Calculations on TaNi3 in I4/mmm (on the lattice of TaGa3) with DFT (PBEsol) yield an electronic DOS in a window of about ±0.2 eV centered on the Fermi energy of 0.544 states/eV per atom, an avg. Fermi velocity v_F of 3.425 10⁵ m/s, a highest spin magnetic moment among all atomic sites of 0.000 μB, an unscreened plasma energy averaged over polarisation directions of 3.639 eV, a bare in-plane plasma frequency ω_p,ab of 4.015 eV and a Drude plasma energy ħω_p along the c axis of 2.735 eV. Calculations on TiAgAl₂ in P6̄m2 with DFT (PBEsol) yield an electronic DOS in a window of about ±0.2 eV centered on the Fermi energy of 0.481 states/eV per atom, an avg. Fermi velocity v_F of 3.778 10⁵ m/s, a shear modulus (VRH average) of 64.47 GPa, a VRH Young's modulus of 162.9 GPa, a stiffness matrix element C11 of 185.7 GPa and a stiffness matrix element C12 of 74.67 GPa. Calculations on PtCu₃ in P6̄m2 with RPBE yield an electronic DOS in a window of about ±0.2 eV centered on the Fermi energy of 0.356 states/eV per atom and an avg. Fermi velocity v_F of 8.427 10⁵ m/s. With DFT (r2SCAN), we obtain for rutile-type RuO₂ ((001) biaxial strain, ε = -1.5%) an electronic DOS in a window of about ±0.2 eV centered on the Fermi energy of 0.450 states/eV per atom, an energy relative to the unstrained structure of 6.683 meV/atom and an average of the two in-plane principal stresses (tension taken as positive) of -7.139 GPa. With DFT (PBE), we obtain for Pt₂Al₃ in P3̄m1 ((0001) biaxial strain, ε = +3%) an electronic DOS in a window of about ±0.2 eV centered on the Fermi energy of 0.189 states/eV per atom. With PBEsol+SOC, we obtain for B2 LuIr (remark: doubtful: the k-mesh, or the interpolation on it, may be too coarse) an electronic DOS in a window of about ±0.2 eV centered on the Fermi energy of 0.181 states/eV per atom and an avg. Fermi velocity v_F of 2.248 10⁵ m/s. Calculations on hexagonal PtSn (under 2 GPa) with optB88-vdW yield an electronic DOS in a window of about ±0.2 eV centered on the Fermi energy of 0.399 states/eV per atom and an avg. Fermi velocity v_F of 9.091 10⁵ m/s. Calculations on MAX-phase Ti₂AlN (under 15 GPa) with WC yield an electronic DOS in a window of about ±0.2 eV centered on the Fermi energy of 0.427 states/eV per atom. Calculations on hcp Cd ((101̄0) biaxial strain, ε = +0.75%) with DFT (PBEsol) (remark: doubtful) yield an electronic DOS in a window of about ±0.2 eV centered on the Fermi energy of 0.230 states/eV per atom and an energy relative to the unstrained structure of 0.902 meV/atom. Calculations on B2 TiOs with DFT (PBEsol) yield an electronic DOS in a window of about ±0.2 eV centered on the Fermi energy of 0.192 states/eV per atom, an avg. Fermi velocity v_F of 7.768 10⁵ m/s, a shear modulus (VRH average) of 144.2 GPa, a VRH Young's modulus of 367.2 GPa, a stiffness matrix element C11 of 504.0 GPa and a stiffness matrix element C12 of 153.5 GPa. Calculations on NaZnSb in P4/nmm with DFT (r2SCAN) yield an electronic DOS in a window of about ±0.2 eV centered on the Fermi energy of 0.065 states/eV per atom. Calculations on TiGa₃ in P4/mmm with LAK yield an electronic DOS in a window of about ±0.2 eV centered on the Fermi energy of 0.577 states/eV per atom and an avg. Fermi velocity v_F of 5.112 10⁵ m/s. With optB88-vdW, we obtain for RhIrAgCu in P3m1 an electronic DOS in a window of about ±0.2 eV centered on the Fermi energy of 0.981 states/eV per atom and an avg. Fermi velocity v_F of 3.657 10⁵ m/s. Calculations on fcc NiH with DFT (PBE) yield an electronic DOS in a window of about ±0.2 eV centered on the Fermi energy of 0.420 states/eV per atom, an avg. Fermi velocity v_F of 4.071 10⁵ m/s, a shear modulus (VRH average) of 67.30 GPa, a VRH Young's modulus of 181.5 GPa, a stiffness matrix element C11 of 272.6 GPa and a stiffness matrix element C12 of 163.3 GPa. Calculations on LuH₂ in Fm3̄m (in the ScH₂ lattice) with WC yield an electronic DOS in a window of about ±0.2 eV centered on the Fermi energy of 0.174 states/eV per atom and an avg. Fermi velocity v_F of 7.557 10⁵ m/s. Calculations on BaZn in Pm3̄m with rSCAN yield an electronic DOS in a window of about ±0.2 eV centered on the Fermi energy of 0.752 states/eV per atom and an avg. Fermi velocity v_F of 6.292 10⁵ m/s.